{"formula": "Ru-Ir-Co compound RuIrCo₃", "sg": "I4mm, no. 107", "xc": "MACE-MPA-0 (machine-learned potential)", "cell volume per atom [Å³/atom]": 12}
{"formula": "manganese cobalt fluoride (MnCoF₄)", "sg": "Cmm2, no. 35", "case": "neutral Mn-on-Co antisite defect, 24-atom simulation cell", "xc": "AM05", "net spin magnetisation per cell [Bohr magnetons]": 1.999, "largest on-site spin moment [Bohr magnetons]": 4.541}
{"formula": "molybdenum tungsten selenide (MoWSe₄)", "sg": "P3̄m1, no. 164", "case": "Sb on the Se site (site 2 of 4), 1-in-24 replacement", "xc": "PBE+D3(BJ)", "lattice parameter along the a axis [angstrom]": 3.287, "mean dopant–neighbour distance over the 3 closest atoms [angstrom]": 2.744, "ΔV/V (per-atom volumes) [%]": 0.534}
{"formula": "magnesium cadmium sulfide (MgCdS₂)", "sg": "R3m, no. 160", "case": "Br on the S site (next to 1 Cd and 3 Mg), 1-in-14 replacement", "xc": "PBE+D3", "remark": "doubtful: it includes the strain energy of another functional's geometry", "energy of substitution [eV]": 1.3}
{"formula": "SnGe", "sg": "Pmma", "case": "(001) surface, 18.5 Å film, hydrogen-capped", "xc": "DFT (PBEsol)", "DOS near E_F (about ±0.2 eV) [states/eV per atom]": 0.052, "γ (relative to bulk and molecular H₂) [J m⁻²]": 0.776}
{"formula": "(010) BaSeS surface", "sg": "Cc, no. 9", "case": "9.6-Å-thick slab", "xc": "PBE+D3", "computed lowest direct bandgap [eV]": 1.413}
{"formula": "yttrium molybdenum selenide (YMoSe₃)", "sg": "P3m1, no. 156", "case": "atomically thin sheet, N = 2 layers", "xc": "DFT-LDA", "DOS near E_F (about ±0.2 eV) [states/eV per atom]": 0.908, "largest on-site spin moment [Bohr magnetons]": 0.000}
{"formula": "Ta-Nb-Ru compound Ta₂NbRu₉", "sg": "Cmmm, no. 65", "case": "Pt on the Ru site (site 2 of 4), 11.1% Pt substitution", "xc": "DFT (r2SCAN)", "DOS near E_F (about ±0.4 eV) [states/eV per atom]": 0.935}